Computed values

r2SCAN run on CrY4OS6 (Pmn2_1), (110) facet, a half layer of Cr termination above 2 S, from the bulk band edges finished: E_vac − E_CBM = 3.89 eV